Calculated properties

MgIrIn4 in I4/mcm by r2SCAN => bulk modulus 78 GPa
MgZn5Ga8 in I-4 by r2SCAN => bulk modulus 61 GPa
Ba4IrAg2 in C2/m by r2SCAN => bulk modulus 22 GPa
LaCu2GaGe in P4/nmm by r2SCAN => bulk modulus 100 GPa
CaCu in P21/m by r2SCAN => bulk modulus 40 GPa
AgNbTeO6 in P-31c by r2SCAN => bulk modulus 80 GPa
Sc2SbO2 in I4/mmm by r2SCAN => bulk modulus 92 GPa
KZr(HPO4)(PO4) in P2/c by r2SCAN => bulk modulus 49 GPa
Pd14InBi in P4/mmm by r2SCAN => bulk modulus 168 GPa
CuInHfS3 in P21/m by r2SCAN => bulk modulus 41 GPa
MnGaCr4S8 in F-43m by r2SCAN => bulk modulus 85 GPa
delta-Ni2Al3 in P-3m1 by r2SCAN => bulk modulus 146 GPa